- LaBiAl2O6 (R3, no. 146): DFT-r2SCAN crystallographic density Dx 7.55 g/cm3, energy relative to competing phases 34 meV/atom, cohesive energy (E_coh) 5.98 eV/atom
- tetragonal cuprous sulfide: DFT-r2SCAN crystallographic density Dx 6.07 g/cm3, energy relative to competing phases 24 meV/atom, cohesive energy (E_coh) 3.77 eV/atom [measured: density = 5.93 g/cm³ (tetragonal, quenched high-pressure form, specific gravity); Cu2S (phase not stated): cohesive energy = 3.55 eV per atom (heats of formation)]